wurtz-stannite Cu₂HgS₄Si, Co incorporated on the Hg sublattice (Co_{Hg}), sublattice concentration 1/4 / r2SCAN / calculated max. energy gap near EF 0.757 eV / calculated E_LUMO − E_HOMO 0.757 eV